First-principles data

CoSc$_{5}$(100) surface in C2/m, 10.1 Å thick | HSE06 hybrid DFT | computed band-gap energy 0.00 eV